{"formula": "BaLaFeHfO6", "sg": "Pc", "xc": "hybrid DFT (HSE06)", "mean atomic volume [Å³/atom]": 13.2}